First-principles data

gaseous Cu(PH3), name: (phosphine)copper by ωB97X-D3(BJ) -> Cu-P distance 2.318 Å